## monoclinic Ni2Ca3Ge3O12 (space group C2/c)
r²SCAN+U results
calculated VBM–CBM gap: 0.5 eV

## hexagonal Pd7B3 (space group P63mc)
r2SCAN results
magnetic moment: 0.0 μ_B/atom

## orthorhombic PbRb2O3 (space group Cmc21)
r²SCANh results
calculated VBM–CBM gap: 2.7 eV

## hexagonal Sn3BaO4 (space group P-62c), temperature: 300, mass of: Ba, mass: 226.0
Boltzmann equation in r²SCAN, with Ba's mass set to 226 results
relative coherence contribution to the lattice thermal conductivity at 300 K (BTE, r2SCAN, one element's mass changed): 5.31 %
4-phonon to total scattering rate ratio τ_4ph⁻¹/τ_tot⁻¹ for heat-carrying modes with one element's mass rescaled (phonon BTE, r2SCAN, 300 K): 8.4 %
phonon MFP at 50% κL accumulation at 300 K from the r2SCAN BTE with the atomic mass of one element modified: 46.4 nm
κph,a (300 K, r2SCAN BTE, modified mass for one atomic species): 1.73 W/(m K)
b-axis lattice thermal conductivity at 300 K (BTE, r2SCAN) with the atomic mass of one element changed: 1.73 W/(m K)
c-axis lattice thermal conductivity at 300 K from the Boltzmann transport equation in r2SCAN with the atomic mass of one element altered: 6.27 W/(m K)

## rhombohedral Al3Ba3P5 (space group R-3c)
HSE06 results
calculated VBM–CBM gap: 2.1 eV

## MnCr2S4 (space group C2/m)
r2SCAN results
thermal-conductivity-weighted median phonon mean free path at 300 K from r2SCAN BTE calculations: 24.2 nm
proportion of the scattering of heat-conducting phonons due to four-phonon processes at 300 K with the r²SCAN meta-GGA: 7.2 %

## monoclinic CuSc3Ge3 (1 0 -1) surface (space group C2/m)
r2SCAN results
surface formation energy: 1.4 J m⁻²

## Mg2GaSbN4 (space group Pmn21)
r2SCAN results
D_calc: 4.79 g/cm³
energy relative to the most stable decomposition products: 0 meV per atom
E_coh: 4.06 eV/atom

## monoclinic Sr2ZnO6H6 (space group P21/c)
r²SCAN+rVV10 results
bulk modulus K: 67 GPa

## orthorhombic Ag2GeTe2Se (space group Imm2)
r2SCAN results
bulk modulus K: 46 GPa

## orthorhombic PdCa3Si3 (space group Cmcm)
r2SCAN results
average volume per atom: 21 Å3/atom

## orthorhombic Al3Hf2 (space group Fdd2)
the Boltzmann equation for a metal (r²SCAN, scaled by Ziman's formula, with PBEsol's spin-orbit correction) results
r2SCAN Ziman electron-phonon resistivity at 77 K, SOC-corrected where applicable: 5.18 μΩ-cm

## Al2O3 (space group Pna21)
HSE06 results
calculated VBM–CBM gap: 7.0 eV
observed: Al2O3 (α, R-3c): band gap = 8.8 eV (300 K)

## GaAlSb2 (space group R3m)
r²SCAN+rVV10 results
phonon thermal conductivity κph in the direction where it is highest, from the Boltzmann equation with r2SCAN at 300 K: 41.33 W/(m K)

## rhombohedral In2S (10-14) surface (space group R-3m)
r²SCAN+rVV10 results
surface formation energy: 0.4 J m⁻²

## HfWSi (space group P-62m)
r²SCAN, from the optical spectrum results
conduction-electron plasma energy: 2.96 eV